| compound | symmetry | system | theory | remark | result |
|---|---|---|---|---|---|
| single Sn atom inserted into an amorphous SiN:H network with 20 at.% H | - | total cell charge 0, mean over cells of the lowest-energy site | PBEsol on r2SCAN geometries | not checked against measurements; the glass is a bond-switching model; the guest binds to a flaw of the glass in some cells | insertion energy relative to bulk Sn 1.54 eV; solution energy relative to an isolated Sn atom -2.03 eV |
| amorphous SiCN:H with a hydrogen content of 39 at.% (simulation cell Si₃₆N₂₂C₂₈H₅₄) | - | one CO2 molecule, lowest-energy site in one cell, centered 2.13 Å from the nearest atom of the pristine glass, shortest contact C–H 2.25 Å | PBE0-D3(BJ) on r2SCAN+rVV10 geometries | not checked against measurements; the glass is a bond-switching model; for the intact gas, which may also react with the glass | gas insertion energy E_ins (w.r.t. the free gas, negative for binding) -0.32 eV |
| lanthanum interstitial in amorphous Al₂SiO₅ | - | charge +3, Fermi level at the gap centre, ⟨lowest-energy site⟩ averaged over the simulation cells | PBEsol on r2SCAN geometries | not checked against measurements; a learned potential made the glass | insertion energy relative to bulk La -3.86 eV; solution energy relative to an isolated La atom -8.60 eV |
| zinc interstitial in amorphous Al₂SiO₅ | - | charge +1, Fermi level at the gap centre, ⟨lowest-energy site⟩ averaged over the simulation cells | r2SCAN+rVV10 on r2SCAN geometries | not checked against measurements; a learned potential made the glass | insertion energy relative to bulk Zn 1.34 eV; solution energy relative to an isolated Zn atom -0.34 eV |
| TiSi₂ | Fddd, no. 70 | substitutional Mn impurity at the Si site (MnSi) | RPBE on r2SCAN geometries | not checked against measurements | solution energy of Mn relative to bulk Mn and bulk Si 1.33 eV |
| an extra Ge atom in amorphous Al2O3 | - | charge +2, Fermi level at mid-gap, mean over cells' lowest sites | HSE06 on r2SCAN geometries | not checked against measurements; a learned potential made the glass | solution energy relative to an isolated Ge atom -2.74 eV |
| Ti2N | P42/mnm | Pt on N's site, rich limits set by the pure elements or spontaneous vacancies, ignoring other compounds | r2SCAN | not checked against measurements | solution energy of Pt under Ti-rich conditions, relative to bulk Pt 2.25 eV; solution energy of Pt under N-rich conditions, relative to bulk Pt 6.65 eV |
| Al₃Sc | Pm3̄m, no. 221 | substitutional Si impurity at the Sc site (SiSc), element-rich limits at μi = μi(pure element) or where a vacancy formation energy reaches zero, other compounds neglected | RPBE on r2SCAN geometries | not checked against measurements | solution energy of Si under Al-rich conditions, relative to bulk Si 1.30 eV; solution energy of Si under Sc-rich conditions, relative to bulk Si 3.04 eV |
| amorphous silicon oxycarbide with 9% C and no H (modelled as Si42C10O64) | - | one NH3 molecule, at one cell's lowest site, centred 2.29 Å from the nearest atom of the undisturbed glass, closest contact N to Si 1.96 Å | PBE0-D3(BJ) on r2SCAN+rVV10 geometries | not checked against measurements; the glass is a bond-switching model; for the intact gas, which may also react with the glass | gas insertion energy E_ins (w.r.t. the free gas, negative for binding) -1.33 eV |
| Ta₂C | P3̄m1, no. 164 | substitutional Cu impurity at the Ta site (CuTa) | r2SCAN | not checked against measurements | solution energy of Cu relative to bulk Cu and bulk Ta 3.47 eV |
| TiAl₃ | I4/mmm, no. 139 | substitutional Ni impurity at the Ti site (NiTi) | RPBE on r2SCAN geometries | not checked against measurements | solution energy of Ni relative to bulk Ni and bulk Ti 1.13 eV |
| amorphous Ta2O5 | - | one He atom, at one cell's lowest site, centred 3.16 Å from the nearest atom of the undisturbed glass, closest contact He to O 3.16 Å | rev-vdW-DF2 on r2SCAN+rVV10 geometries | not checked against measurements; a learned potential made the glass | gas insertion energy E_ins (w.r.t. the free gas, negative for binding) -0.08 eV |
| TaN | P6̄m2, no. 187 | C at an interstitial site (Cᵢ), energetically most favorable site, C supplied by CH₄ precursor, H₂ given off | RPBE on rescaled r2SCAN geometries | not checked against measurements | solution energy without ZPE correction 6.86 eV; ΔE_sol (with r2SCAN ZPE correction) 6.33 eV |
| CoAl | Pm3̄m, no. 221 | C at an interstitial site (Cᵢ), energetically preferred site, C with 2 Co and 4 Al neighbors, CH₄ as the C source, H₂ released | RPBE on rescaled r2SCAN geometries | not checked against measurements; run without spin, though r2SCAN would give the crystal moments | solution energy without ZPE correction 4.75 eV; ΔE_sol (with r2SCAN ZPE correction) 4.23 eV |
| compacted SiO₂ glass | - | one CH4 molecule, lowest-energy site in one cell, centered 2.97 Å from the nearest atom of the pristine glass, shortest contact H–O 2.52 Å | r2SCAN on r2SCAN+rVV10 geometries | not checked against measurements; the glass is a bond-switching model | gas insertion energy E_ins (w.r.t. the free gas, negative for binding) 0.09 eV |
| TiAl | P4/mmm, no. 123 | O at an interstitial site (Oᵢ), energetically preferred site, O with 1 Al and 4 Ti neighbors, H₂O as the O source, H₂ released | PBEsol on rescaled r2SCAN geometries | not checked against measurements; run without spin, though r2SCAN would give the crystal moments | solution energy without ZPE correction -1.09 eV; ΔE_sol (with r2SCAN ZPE correction) -1.31 eV |
| W | Pm3̄n, no. 223 | substitutional Ru dopant (RuW), energetically preferred site among the inequivalent ones | RPBE on r2SCAN geometries | not checked against measurements | E_sol(Ru) vs. bulk Ru -0.02 eV |
| Ir | Fm3̄m, no. 225 | O at an interstitial site (Oᵢ), lowest-energy site, O coordinated by 4 Ir, relative to gas-phase O₂ | r2SCAN+rVV10 on rescaled r2SCAN geometries | the same calculation in r2SCAN missed its lab check on heats of solution | solution energy without ZPE correction 2.20 eV; ΔE_sol (with r2SCAN ZPE correction) 2.27 eV |
| Rh | Fm3̄m, no. 225 | bound vacancy–hydrogen pair, hydrogen uptake from gaseous H₂ at a site bordered by 3 Rh, counting the cost of creating the vacancy | PBEsol on rescaled r2SCAN geometries | not checked against measurements | solution energy without ZPE correction 1.72 eV; ΔE_sol (with r2SCAN ZPE correction) 1.75 eV |
| an extra Ru atom in amorphous ZrO2 | - | charge 0, mean over cells' lowest sites | HSE06 on r2SCAN geometries | not checked against measurements; a learned potential made the glass | solution energy relative to an isolated Ru atom -2.56 eV |
| molybdenum interstitial in amorphous GeO₂ | - | charge +1, Fermi level at the gap centre, ⟨lowest-energy site⟩ averaged over the simulation cells | HSE06 on r2SCAN geometries | not checked against measurements; a learned potential made the glass | solution energy relative to an isolated Mo atom -5.98 eV |
| HfN | Fm3̄m, no. 225 | F bound to the Hf vacancy, F coordinated by 3 Hf and 4 N, vacancy formation energy included, F from HF releasing H₂, removed Hf referenced to elemental Hf | r2SCAN+rVV10 on rescaled r2SCAN geometries | not checked against measurements | solution energy without ZPE correction 2.81 eV; ΔE_sol (with r2SCAN ZPE correction) 2.78 eV |
| beryllium interstitial in amorphous InGaZnO₄ | - | charge +2, Fermi level at the gap centre, ⟨lowest-energy site⟩ averaged over the simulation cells | PBEsol on r2SCAN geometries | not checked against measurements; a learned potential made the glass | insertion energy relative to bulk Be -5.09 eV; solution energy relative to an isolated Be atom -9.07 eV |
| extra cobalt atom in a borosilicate glass with four B to 15 Si atoms | - | charge -1, Fermi level at the gap centre, ⟨lowest-energy site⟩ averaged over the simulation cells | HSE06 on r2SCAN geometries | not checked against measurements; the glass is a bond-switching model | solution energy relative to an isolated Co atom 1.48 eV |